Computed values

- Fr2AgCoF6 in Immm: r2SCAN+U shifted to the HSE06 gap real part of the refractive index for E ∥ a at 589 nm 1.76, refractive index for 589 nm light polarised parallel to the b-axis 1.76, refractive index along the c axis at 589 nm 1.82
- Ag2GaSbS4 in Pmn21: r2SCAN shifted to the HSE06 gap real part of the refractive index for E ∥ a at 589 nm 3.59, refractive index for 589 nm light polarised parallel to the b-axis 2.68, refractive index along the c axis at 589 nm 2.85
- CuSn(BO3)2 in P-1, triclinic: r2SCAN shifted to the HSE06 gap refractive index at 589 nm at 50° to the c axis 1.75, refractive index at 589 nm at 42° to the c axis 1.83, n (λ = 589 nm, E at 23° to a) 1.90
- MgNiFe4O8 in C2/m, monoclinic: r2SCAN+U shifted to the HSE06 gap refractive index at 589 nm at 9° to the c axis 2.24, refractive index for 589 nm light polarised parallel to the b-axis 2.30, refractive index at 589 nm nearly parallel to a* 2.31
- C18H12Br2S4 in P2_1/c, monoclinic: r2SCAN+rVV10 shifted to the HSE06 gap refractive index (589 nm, nearly ⊥ ab plane) 2.03, refractive index for 589 nm light polarised parallel to the b-axis 2.70, n (λ = 589 nm, E at 10° to a) 2.84
- NiSnO3 (nickel stannate) in R3c, rhombohedral: r2SCAN+U shifted to the HSE06 gap refractive index for 589 nm light polarised normal to the c axis 2.10, refractive index along the c axis at 589 nm 2.07
- Tl2Al2Sb2O7 in P-3m1, trigonal: r2SCAN shifted to the HSE06 gap refractive index for 589 nm light polarised normal to the c axis 2.05, refractive index along the c axis at 589 nm 2.00
- Rb2VCl6 in Immm: r2SCAN+U+rVV10 shifted to the HSE06 gap real part of the refractive index for E ∥ a at 589 nm 2.04, refractive index for 589 nm light polarised parallel to the b-axis 2.00, refractive index along the c axis at 589 nm 1.96
- RbLiUBr6 in P-31c, trigonal: r2SCAN+U shifted to the HSE06 gap refractive index for 589 nm light polarised normal to the c axis 1.76, refractive index along the c axis at 589 nm 1.74
- ordered Bi2Te1.5Se1.5 in Cm, monoclinic: r2SCAN+rVV10 shifted to the HSE06 gap index of refraction for 589 nm light polarized perpendicular to the bc-plane 5.73, refractive index for 589 nm light polarised parallel to the b-axis 6.72, refractive index along the c axis at 589 nm 6.73
- InVTe2O8 in P2_1/c, monoclinic: r2SCAN+rVV10 shifted to the HSE06 gap refractive index for 589 nm light polarised parallel to the b-axis 2.12, refractive index at 589 nm at 43° to the c axis 2.15, n (λ = 589 nm, E at 21° to a) 2.26
- YCuS2 in P2/m, monoclinic: r2SCAN shifted to the HSE06 gap refractive index at 589 nm at 7° to the c axis 2.82, refractive index for 589 nm light polarised parallel to the b-axis 2.92, refractive index at 589 nm nearly parallel to a* 2.99
- BaPuO3 (barium plutonate) in Pnma, orthorhombic: r2SCAN shifted to the HSE06 gap real part of the refractive index for E ∥ a at 589 nm 2.22, refractive index for 589 nm light polarised parallel to the b-axis 2.27, refractive index along the c axis at 589 nm 2.23
- LaAg(SO4)2 in P-1: r2SCAN shifted to the HSE06 gap refractive index at 589 nm at 26° to the c axis 1.72, real part of the refractive index at 589 nm with the electric field 34° off the b axis 1.74, n (λ = 589 nm, E at 6° to a) 1.76
- BaYAuTe3 in Pnma, orthorhombic: r2SCAN+rVV10 shifted to the HSE06 gap real part of the refractive index for E ∥ a at 589 nm 3.56, refractive index for 589 nm light polarised parallel to the b-axis 3.46, refractive index along the c axis at 589 nm 3.47
- Li2Pb3NpSe6 in C2/m, monoclinic: r2SCAN+rVV10 shifted to the HSE06 gap n (λ = 589 nm, E at 9° to a) 3.28, real part of the refractive index at 589 nm with the electric field 21° off the b axis 3.41, refractive index at 589 nm at 29° to the c axis 3.53
- C18H36N8O8S2 in P-1, triclinic: r2SCAN+rVV10 shifted to the HSE06 gap refractive index at 589 nm at 34° to the c axis 1.54, real part of the refractive index at 589 nm with the electric field 52° off the b axis 1.76, n (λ = 589 nm, E at 47° to a) 1.85
- RbCl4F in C2/c, monoclinic: r2SCAN+rVV10 shifted to the HSE06 gap refractive index at 589 nm at 33° to the c axis 1.51, refractive index for 589 nm light polarised parallel to the b-axis 1.96, n (λ = 589 nm, E at 39° to a) 2.04
- Li4TmY3Se8 in R-3m, rhombohedral: r2SCAN shifted to the HSE06 gap refractive index for 589 nm light polarised normal to the c axis 2.67, refractive index along the c axis at 589 nm 2.53
- C6H15NO4 in P-3, trigonal: r2SCAN+rVV10 shifted to the HSE06 gap refractive index for 589 nm light polarised normal to the c axis 1.59, refractive index along the c axis at 589 nm 1.60
- ordered TeIBr in P1, triclinic: r2SCAN+rVV10 shifted to the HSE06 gap refractive index at 589 nm at 30° to the c axis 3.36, real part of the refractive index at 589 nm with the electric field 29° off the b axis 3.75, n (λ = 589 nm, E at 59° to a) 5.59
- Cs2AlBSe4 in C2, monoclinic: r2SCAN+rVV10 shifted to the HSE06 gap index of refraction for 589 nm light polarized perpendicular to the bc-plane 2.07, refractive index for 589 nm light polarised parallel to the b-axis 2.07, refractive index along the c axis at 589 nm 2.22
- Li4SmDy3S8 in R-3m: r2SCAN shifted to the HSE06 gap refractive index for 589 nm light polarised normal to the c axis 2.50, refractive index along the c axis at 589 nm 2.38
- CrVSe3 in P2_1/m, monoclinic: r2SCAN shifted to the HSE06 gap refractive index at 589 nm at 7° to the c axis 3.19, refractive index for 589 nm light polarised parallel to the b-axis 4.05, refractive index at 589 nm nearly parallel to a* 3.89